First-principles data

Within OFR2, Bi3S4 (R-3m) is found to have a density of states N(E) averaged over approximately E_F ± 0.2 eV of 0.340 states/eV per atom. OPbSc₃ (No. 221) was studied in SevenNet-l3i5 (machine-learned potential), where its cell volume per atom equals 18.2 Å^3/atom. Mn2CrTe6 (C2/m) (on the lattice of V2CrTe6) was studied in r2SCAN+rVV10, where its density of states N(E) averaged over approximately E_F ± 0.2 eV equals 0.360 states/eV per atom, its spin polarisation near the Fermi level equals 50.18 % and its maximum local spin moment equals 3.550 μ_B. Within HSE06, Li₂SeTa₂Te₃ (No. 156) is found to have a calculated direct band gap of 1.059 eV and a hole effective mass m_h* harmonically averaged over directions of 0.668 m0. Within PBEsol, Sn7S6Se (R-3) (+2.25% biaxial strain in the (11-20) plane) is found to have a unit-cell parameter c of 10.23 Å, a mass density of 5.314 g cm⁻³, a nearest-neighbor distance averaged over all atoms of 2.861 Å, a minimum distance from S to its nearest neighbors of 2.835 Å, a maximum distance from S to its first-shell neighbors of 2.965 Å and a strain perpendicular to the (112̄0) plane of -2.086 %. Within r²SCAN, KNbO₄Rb₂ (No. 121) is found to have a C33 of 51.98 GPa, a C44 of 7.12 GPa, a Poisson's ratio (Hill) of 0.388, a polycrystalline P-wave velocity of 3.648 km/s, an isotropic aggregate V_S of 1.560 km/s and a Debye temperature from elastic constants of 183.3 K. Within PET-OMat-S (machine-learned potential), La2Ni3ZnSb4 (P-4m2) (+1% uniaxial strain along [110], other dimensions held) is found to have a ΔE vs. the undeformed cell of 0.798 meV atom⁻¹ and a uniaxial tensile stress (negative in compression) of 1.185 GPa. Within rev-vdW-DF2, MoNb₂Te₆ (No. 12) is found to have a cell volume per atom of 26.5 Å^3/atom.